Computed values

Q: What does RPBE//rev-vdW-DF2 give for CH3Br* → CH3* + Br* on Mo(321)?
A: The activation barrier from the adsorbed reactant is 0.22 eV and the energy of the transition state relative to the gas-phase reactant is -0.19 eV.

Q: What does LAK on r²SCAN geometries give for an O atom (neighbours Ga at 1.87 Å (which has 4 O), Zn at 2.02 Å (3 O), In at 2.06 Å (4 O); 2.64 Å from the defect) at an O vacancy holding one H (charge +1; as H on metal; the missing O was bonded to 2 Ga and 1 Zn; nearest metals Ga at 1.7 Å, Zn at 1.8 Å, Ga at 2.8 Å, Zn at 3.4 Å and Ga at 3.7 Å) in amorphous InGaZnO4 of low density (5.24 g/cm³) (remark: such values missed their lab check; a learned potential made the glass; the structure isn't a minimum in HSE06; includes a lasting rearrangement of the glass)?
A: The quadrupole coupling C_Q of ¹⁷O is 6.16 MHz and the field-gradient asymmetry η is 0.39.

Task: estimate the HSE06//r²SCAN+rVV10 result for the reaction O(surface) + 2 HF(g) → 2 F(surface) + H2O(g) on initially clean anatase TiO2(101) after substitution of 0.9 O atoms per nm², each by 2 F (1.16 nm² surface cell) (remark: not checked against measurements).
Answer: mean reaction energy (from zero up to this coverage) -1.33 eV

Task: estimate the PBEsol + Kubo-Greenwood result for random substitution of aluminum by yttrium in Al2Y (No. 227) (c = 5.9/100 per lattice site, or 9% relative to Al sites only, static ions, directional average) (remark: not checked against measurements).
Answer: residual resistivity 159 μΩ cm and residual resistivity per defect concentration 27 μΩ cm per % of sites

Task: estimate the B3LYP-D4/C-PCM result for the fourth transition state in the aqueous cleavage of the Si-Sn bond of SiF3-SnH3 (a cluster model of SiGeSn) by water (3 further explicit waters, in pure water, associative path; at this point: H transfer).
Answer: Si-Sn distance (bond to the leaving group) 4.329 Å and magnitude of the imaginary frequency 1249 cm-1

Q: What does hybrid DFT (HSE06) give for Br substituting for O (BrO) in sapphire (aluminum oxide) (net magnetization 1 μB (q = +2), 0 μB (q = +1), metastable geometry for q = +2) (remark: one charge is never the lowest (negative U); such energies were too low in their lab check)?
A: The vertical emission energy if radiative (electron capture at charge +2) is 6.27 eV and the vertical photoionization energy (hole release from charge +2) is 1.84 eV.

Task: estimate the optB88-vdW//rev-vdW-DF2 result for the reaction SiH2I2* → SiHI2* + H* on Si-terminated CoSi2(111) precovered with 4.0 (Cp) per nm² (surface cell area 1.49 nm²) (remark: the same calculation in rev-vdW-DF2 missed its lab check on clean surfaces' barriers; the layer rearranges into a higher form than its reference, and a lower one may exist).
Answer: reverse activation barrier from the separately adsorbed products 0.56 eV

Task: estimate the r²SCAN+rVV10 result for an M-phase (P21/c) HfO2 (011) film with 8 layers of metal ions and vacuum on both sides (1 × (O → 2 Cl) per face per cell, cell area 37 Å²) (remark: not checked against measurements).
Answer: mean cation Bader charge in cation layer 1 (counted from the surface, mean of both faces) 2.59 e, mean cation Bader charge in cation layer 2 (counted from the surface, mean of both faces) 2.64 e, mean cation Bader charge in cation layer 3 (counted from the surface, mean of both faces) 2.65 e and mean cation Bader charge in cation layer 4 (counted from the surface, mean of both faces) 2.65 e

Q: What does RPBE give for B substituting for Si (BSi) in rhodium silicide (No. 62) (remark: not checked against measurements)?
A: The formation energy relative to that of B's most stable site (extreme Rh-rich limit, where a native defect costs no energy) is 0.00 eV, the formation energy relative to that of B's most stable site (extreme Si-rich limit, where a native defect costs no energy) is 1.26 eV and the formation energy relative to that of B's most stable site (chemical potentials midway between their two extremes) is 0.00 eV.

Task: estimate the DFT-PBEsol result for anatase-type TiO2 containing 2 interstitial H and 2 Ti-site Sc for every 8 formula units (lowest-energy configuration found, relaxed to zero stress, space group P-1, parent anatase axes with a ≤ b, single domain at 0 K and constant strain) (remark: the same calculation in r2SCAN+rVV10 missed its lab check).
Answer: mean static permittivity 39.7, static permittivity along a 50.9, static permittivity along b 49.0 and static permittivity along c 19.2

Task: estimate the PBE0-D3(BJ)/SMD//B3LYP-D4 result for Hf–O bond rupture upon HF2⁻ attack on the Hf-silicate model compound Hf(OH)3-OSi(OH)3 in aqueous media (with 3 extra explicit water molecules and 1 M etchant, route where the new group first attaches to the metal) (remark: this method missed its lab check; no saddle was found, so a constrained structure stands in for it; includes the metal's uptake of water; the metal may hold too few waters; forms with a further bridge, which can be much lower, were left out).
Answer: Gibbs energy of the fourth transition state relative to the separated reactants (Hf-O breaks, 25 °C) -52.7 kJ/mol

Q: What does ωB97M-V//r²SCAN+rVV10 give for the reaction [CHO2]* + Mo(CO)6 → [CHO2]Mo(CO)5* + CO at a full inhibitor layer of HCOOH (bound by HCOOH + OH* → CHO2* + H2O; 4.1 per nm²) on amorphous SiO2 with 4.1 OH per nm² (1.45 nm² cell) (remark: not checked against measurements; one patch of a glass that a learned potential made; the slab has a lower form)?
A: The reaction energy (from the separated reactants to the adsorbed products) is 0.17 eV and the reaction energy (from the separated reactants to the separated products) is 0.37 eV.

Task: estimate the r²SCAN+rVV10 result for wurtzite ZnO doped with 16.7% Mg on the cation sites ((0001) epitaxial film, -3% biaxial strain, alloy modeled by one Zn40Mg8O48 SQS) (remark: not checked against measurements).
Answer: static permittivity perpendicular to c (at fixed strain) 7.62 and static permittivity along c (at fixed strain) 8.17

Q: What does RPBE//r²SCAN+rVV10 give for the reaction C2H5* → H* + C2H4(g) (β-hydride elimination; the group's β H atom goes to a surface Ga atom that is bonded to its site) at the two atoms of one dimer (As-C2H5 and bare As) on otherwise clean GaAs(001)-β2(2×4) (the dimer is a top one, 2.55 nm² cell) (remark: not checked against measurements)?
A: The reaction energy (to the separated products) is 1.06 eV, the reaction energy (to the adsorbed products, before desorption) is 1.15 eV and the desorption energy of the gaseous product is -0.09 eV.

Task: estimate the r²SCAN+rVV10 result for 1L-MoS2 after S → O exchange of 8.6 S per nm² (1.40 nm² surface cell).
Answer: mean Bader charge (added O bonded to 3 Mo) -1.05 e and mean O-Mo bond length (added O bonded to 3 Mo) 2.117 Å

Q: What does DFT (r2SCAN) give for interstitial H at the coincidence interface of IrAl(110) with Ta-terminated WC-type TaN(0001) (1 solute per 1.14 nm², 9:16 surface unit cell match, twist angle 5.9°, TaN strain -0.4% and -4.2%) (remark: not checked against measurements; an idealized interface, with no sites tried inside the TaN; the host has moments that may be an artifact; the conductor would break within itself first)?
A: The free-surface segregation energy from an interstitial site in bulk IrAl (negative if bound) (solute on the TaN fracture surface) is -3.16 eV.

Task: estimate the DFT (r2SCAN) result for an O atom (bonded to 3 In and 1 Ga; 3.86 Å from the defect) at interstitial H (charge -1; as H on metal; nearest metals Ga at 1.8 Å, In at 2.0 Å, Zn at 2.4 Å, In at 2.5 Å and Ga at 2.8 Å) in amorphous oxide with a metal composition of In:Ga:Zn = 3:2:1 (remark: such values missed their lab check; a learned potential made the glass; usually not the lowest form at this charge; includes a lasting rearrangement of the glass).
Answer: quadrupole coupling C_Q of ¹⁷O 1.87 MHz and field-gradient asymmetry η 0.22

Q: What does PBE0-D3(BJ) give for the gas-phase reaction [BCl2(SMe)]2 → 2 BCl2(SMe) (remark: not checked against measurements)?
A: The dissociation enthalpy at 298 K is 50.6 kJ/mol and the reaction entropy at 298 K and 1 bar is 208 J/(mol K).

Task: estimate the HSE06 on r²SCAN+rVV10 geometries result for AlN:Ca,V (16.7 and 8.33 cat%, respectively), layered hexagonal structure with the layers fixed flat (0 GPa, Al36Ca8V4N48 quasirandom supercell, single configuration) (remark: not checked against measurements).
Answer: highest filled level relative to the wurtzite phase's (aligned at the anions) 0.29 eV and lowest empty level relative to the wurtzite phase's (aligned at the anions) -0.47 eV

Task: estimate the r²SCAN+rVV10//rev-vdW-DF2 result for Al(CH3)3 adsorbed on Al-terminated θ-CuAl2(001) precovered with 5.5 Cl per nm² (1.46 nm² cell) (remark: the same calculation in rev-vdW-DF2 missed its lab check on clean surfaces; the surface itself rearranges; the layer rearranges into a higher form than its reference, and a lower one may exist; it binds differently on the clean surface).
Answer: change in adsorption energy from the clean surface (positive if weaker) 0.15 eV

Task: estimate the DFT (r2SCAN) result for an O vacancy with added F near the interface of amorphous HfO2 on amorphous InGaZnO4 (1.9 Å into the amorphous HfO2 from interface 1) (remark: one site in one model; includes a wider rearrangement of the stack; a lower structure may be missing; not checked against measurements).
Answer: binding energy (positive if bound) relative to a free F atom (Fermi level at the VBM of amorphous InGaZnO4) 2.88 eV, binding energy (positive if bound) relative to a free F atom (Fermi level at mid-gap of amorphous InGaZnO4) 3.63 eV and binding energy (positive if bound) relative to a free F atom (Fermi level at the CBM of amorphous InGaZnO4) 4.39 eV

Task: estimate the r²SCAN on r²SCAN+rVV10 geometries result for a Ru atom (in C8H10O2Ru; bonded to 6 C, and to 2 Co of the surface) of the adsorbed product of the step Ru(dmbd)(CO)3 → Ru(dmbd)(CO)2* + CO* (dmbd = 2,3-dimethylbutadiene) on bare Co(0001) surface (adsorbed at a surface density of 1.19 × 10¹⁴ per cm²) (remark: the product may have lower forms).
Answer: Bader charge of Ru (ground state) 0.46 e, Bader charge of Ru (with the core hole, counting its charge) 0.11 e and adsorbate's gain of Bader electrons with the core hole (which overstates the charge transfer) 1.00

Q: What does r²SCAN+rVV10//rev-vdW-DF2 give for SiF3I on Si-terminated tetragonal WSi2(112) (remark: the same calculation in rev-vdW-DF2 missed its lab check)?
A: The adsorption energy (negative if bound) is -0.40 eV and the formation energy (against HF(g), SiH4(g), HI(g) and H2(g)) is -5.14 eV.

Q: What does r²SCAN+rVV10//rev-vdW-DF2 give for the reaction HI* → H* + I* on Si-terminated TiSi(210) (axes b < c < a) (remark: the same calculation in rev-vdW-DF2 missed its lab check; the saddle is mainly another motion than the bond's breaking)?
A: The activation barrier from the adsorbed reactant is 0.14 eV and the energy of the transition state relative to the gas-phase reactant is -0.54 eV.

Q: What does DFT (LDA) give for Ti-doped polar orthorhombic HfO2 (Pca2₁) with Ti on 6.25% of cation sites ((111) epitaxial film, -2% biaxial strain, alloy modeled by one Hf30Ti2O64 SQS) (remark: not checked against measurements)?
A: The calculated band gap (counting any defect levels) is 3.07 eV.

Q: What does DFT-PBEsol give for the Ruddlesden-Popper phase Sr3Ti2O7 with 1 La-for-Sr and 1 Na-for-Sr substitutions per 2 formula units (lowest arrangement found, stress-free, space group P1, the ideal Ruddlesden-Popper cell's axes a ≤ b) (remark: the same calculation in r2SCAN+rVV10 missed its lab check; the cell is polar, so this may be a frozen ferroelectric's response)?
A: The soft-mode frequency along a is 59 cm-1, the soft-mode frequency along b is 107 cm-1, the soft-mode frequency along c is 176 cm-1, the soft-mode share of the ionic permittivity along a is 0.12, the soft-mode share of the ionic permittivity along b is 0.23 and the soft-mode share of the ionic permittivity along c is 0.12.

Task: estimate the DLPNO-CCSD(T)/CBS//B3LYP-D4 plus ωB97M-V/SMD solvation with no outer waters and a literature proton hydration energy result for the aqueous equilibrium [Rh(H2O)6]³⁺ ⇌ [Rh(OH)(H2O)5]²⁺ + H⁺ (remark: the same calculation in ωB97M-V/SMD missed its lab check; the method's mean absolute error on like measurements is 4.4 log units).
Answer: pKa at 25 °C -5.2

Task: estimate the r²SCAN+rVV10 result for a W atom (in C5O5W; bonded to 5 C and O, and to 3 Rh of the surface) of the adsorbed product of the step W(CO)5* → W(CO)4* + CO* (earlier: W(CO)6 dissociates at its bond to CO) on bare Rh(111) surface (adsorbed at a surface density of 1.01 × 10¹⁴ per cm²) (remark: the product may have lower forms).
Answer: shortest bond length W-C 2.00 Å, longest bond length W-C 2.71 Å, bond length W-O 2.32 Å, shortest bond length W-Rh (to the surface) 2.61 Å, longest bond length W-Rh (to the surface) 2.77 Å and height above the adsorbate-free surface's top heavy atom 2.2 Å

Q: What does r²SCAN+rVV10 give for the removal of one surface atom as PCl3(g) on clean (110) surface of InP following HCl adsorption to a coverage of 8.2 molecules/nm² (1.47 nm² surface cell) (remark: not checked against measurements; a rebuilt layer, which a real surface needn't reach; an upper bound)?
A: The removal energy (at the easiest site found, with any ligands taken from the surface) is 4.61 eV.

Q: What does r²SCAN+rVV10 give for a 2-atom Ag cluster on Ru(0001), with a quarter layer of O in hcp hollows (2×2) (lowest flat-lying form) (remark: the slab's magnetism may be an artefact)?
A: The shortest Ag-Ag distance within the cluster is 2.72 Å, the shortest distance to a surface Ru atom is 2.73 Å, the net Bader charge on the cluster is 0.25 e, the net Hirshfeld spin moment on the cluster is 0.0 μB and the adhesion energy against the free cluster frozen in this shape (positive if bound) is 3.66 eV.

Task: estimate the HSE06 on r²SCAN+rVV10 geometries result for nonpolar layered hexagonal GaN in which the layers are held flat, calcium substitutes for 6.25% of the cations and 2.08% of the nitrogen sites are left empty to compensate (0 GPa, Ga45Ca3N47 quasirandom supercell, single configuration) (remark: not checked against measurements).
Answer: energy relative to the wurtzite phase 408.7 meV per formula unit

Q: What does RPBE give for N at the Cu(111)/β-Si3N4(0001) coincidence interface (1 solute per 0.50 nm², 9:1 surface unit cell match, twist angle 0°, Si3N4 strain -0.3% and -0.3%) (remark: the same calculation in r2SCAN missed its lab check; an idealized interface, with no sites tried inside the Si3N4; the conductor would break within itself first; the fracture surfaces are metastable)?
A: The Rice-Wang change in the work of separation per solute atom (negative if embrittling) (solute on the Cu fracture surface) is 0.49 eV.